DFT results

- SrCuCo2F8(100) surface in #65, t_film = 10.2 Å: r²SCAN (remark: doubtful: two programs disagree under PBEsol) net spin moment 0.58 μ_B/atom